DFT results

Task: estimate the r²SCAN+rVV10 result for HfCl4 adsorbed on a full inhibitor layer of isopropanol (bound by iPrOH → C3H7O* + ½ H2; 3.4 per nm²) on clean copper (111) surface (1.48 nm² cell) (remark: the adsorbed precursor has a lower state, perhaps behind a barrier).
Answer: minimum Cl(molecule)–Cu(surface) distance 3.29 angstrom, vertical position of the precursor's Hf atom relative to the topmost non-hydrogen atom of the unperturbed layer, positive above 2.1 angstrom and net Bader charge on the adsorbed molecule -0.03 e